When the wet-etch step in which H3PO4 in water breaks the Ta-O bond of the Ta2O5 cluster model TaO(OH)2-OTaO(OH)2 (1 further explicit water, [etchant] = 1 M, path with the metal binding the incoming group first) is calculated with r2SCAN-D4/SMD//B3LYP-D4 (remark: this method missed its lab check; the metal has fewer neighbors than in many solids, so may react far more easily than its film; the metal may hold too few waters; ωB97M-V's barriers on metals are below measured ones; forms with a further bridge, which can be much lower, were left out), the Δ‡G at 25 °C (greatest increase from the reactants or any preceding local minimum) is 59.9 kJ/mol and the log10 of the Eyring rate constant per bond (s⁻¹) at 25 °C and 1 M etchant is 2.3.
We ran ωB97M-V/C-PCM//B3LYP-D4 on the aqueous cleavage of the Ge-Ge bond of Ge(GeH3)(OH)2-GeH3 (a cluster model of germanium) by OH⁻ (6 further explicit waters, etchant at 1 mol/L, associative path) (remark: this method missed its lab check; ωB97M-V's barriers for Ge and SiGe are far above those from measured etch rates) and found that its Δ‡G at 25 °C (greatest increase from the reactants or any preceding local minimum) is 59.5 kJ/mol and its log10 of the Eyring rate constant per bond (s⁻¹) at 25 °C and 1 M etchant is 2.4.